DFT results

Task: estimate the r2SCAN meta-GGA result for AlPtMo$_3$Nb$_3$ in No. 25.
Answer: atomic volume 16.3 Å^3/atom